[DFT (PBEsol)] CaLaNiCu (space group Amm2): polycrystalline shear wave velocity = 1.884 km s⁻¹, Debye temperature ΘD from the average sound velocity = 223.5 K
[DFT (PBEsol)] SnTiO₃ (space group P2₁/m): polycrystalline shear wave velocity = 2.335 km s⁻¹, Debye temperature ΘD from the average sound velocity = 318.8 K
[PET-MAD-S 1.6 (machine-learned potential)] IrRh₂S₈ (space group P1̄): polycrystalline shear wave velocity = 3.213 km s⁻¹, Debye temperature ΘD from the average sound velocity = 415.9 K
[EAM (force field)] Co₄Fe₄PdPt₃Ni₄ (space group C2/m): polycrystalline shear wave velocity = 2.131 km s⁻¹, Debye temperature ΘD from the average sound velocity = 313.2 K
[SevenNet-0 (machine-learned potential)] LaY₂Ga₆ (space group R3̄m): polycrystalline shear wave velocity = 1.789 km s⁻¹, Debye temperature ΘD from the average sound velocity = 214.0 K
[PET-MAD-S 1.6 (machine-learned potential)] Ti₉Zn₃C₂N (space group P3̄m1): polycrystalline shear wave velocity = 3.473 km s⁻¹, Debye temperature ΘD from the average sound velocity = 481.1 K
[PET-OMAD-S (machine-learned potential)] CuAgHgSnS₂Se₂ (space group P1): polycrystalline shear wave velocity = 1.633 km s⁻¹, Debye temperature ΘD from the average sound velocity = 190.5 K
[SevenNet-l3i5 (machine-learned potential)] Ta₁₄MoW (space group Cmmm): polycrystalline shear wave velocity = 1.322 km s⁻¹, Debye temperature ΘD from the average sound velocity = 170.6 K
[DFT (PBEsol)] CsK₃Au₄ (space group Im3̄m): polycrystalline shear wave velocity = 1.156 km s⁻¹, Debye temperature ΘD from the average sound velocity = 121.8 K
[PET-OMat-S (machine-learned potential)] Sc₄Hf₅ZrCo₄ (space group P1): polycrystalline shear wave velocity = 1.974 km s⁻¹, Debye temperature ΘD from the average sound velocity = 245.8 K
[MACE-MPA-0 (machine-learned potential)] BaGeAsP (space group I2₁2₁2₁): polycrystalline shear wave velocity = 1.687 km s⁻¹, Debye temperature ΘD from the average sound velocity = 186.4 K
[DFT (PBEsol)] Sc2Ag2SnS6 (space group C2/m): polycrystalline shear wave velocity = 2.004 km s⁻¹, Debye temperature ΘD from the average sound velocity = 246.7 K
[PET-MAD-S 1.6 (machine-learned potential)] V₃Si₄Ge₂ (space group C2): polycrystalline shear wave velocity = 4.845 km s⁻¹, Debye temperature ΘD from the average sound velocity = 675.1 K
[DFT (r2SCAN)] Nb₅VCoRh (space group Pmm2): polycrystalline shear wave velocity = 3.229 km s⁻¹, Debye temperature ΘD from the average sound velocity = 426.4 K
[DFT (r2SCAN)] Cu2Ga4P2SeS3 (space group C2): polycrystalline shear wave velocity = 3.058 km s⁻¹, Debye temperature ΘD from the average sound velocity = 375.9 K
[DFT (PBEsol)] Fe₂CoPt₂Ni (space group P4mm): polycrystalline shear wave velocity = 2.832 km s⁻¹, Debye temperature ΘD from the average sound velocity = 405.7 K
[MACE-MPA-0 (machine-learned potential)] ZnCdSn₂Sb₄ (space group I4̄): polycrystalline shear wave velocity = 1.535 km s⁻¹, Debye temperature ΘD from the average sound velocity = 158.7 K
[SevenNet-l3i5 (machine-learned potential)] MnWFeB₂ (space group Cmmm): polycrystalline shear wave velocity = 3.154 km s⁻¹, Debye temperature ΘD from the average sound velocity = 493.8 K
[DFT (PBEsol)] CsRbAu₂O₂ (space group Immm): polycrystalline shear wave velocity = 1.231 km s⁻¹, Debye temperature ΘD from the average sound velocity = 140.7 K
[DFT (PBEsol)] CrPd₄Au₄ (space group I4/mmm) (remark: not the ground state): polycrystalline shear wave velocity = 1.896 km s⁻¹, Debye temperature ΘD from the average sound velocity = 255.2 K
[DFT (PBEsol)] YMnSiN (space group P4/nmm): polycrystalline shear wave velocity = 3.530 km s⁻¹, Debye temperature ΘD from the average sound velocity = 492.0 K
[PET-OMat-S (machine-learned potential)] La₂CeIn₂ (space group Immm) (remark: doubtful: it relaxed to a cell whose proportions differ from the given one's by over 8%): polycrystalline shear wave velocity = 1.633 km s⁻¹, Debye temperature ΘD from the average sound velocity = 169.5 K
[DFT (r2SCAN)] AgPd₄Sn (space group R3): polycrystalline shear wave velocity = 1.945 km s⁻¹, Debye temperature ΘD from the average sound velocity = 259.0 K
[DFT (r2SCAN)] TaNbC (space group Pmc2₁): polycrystalline shear wave velocity = 3.564 km s⁻¹, Debye temperature ΘD from the average sound velocity = 490.4 K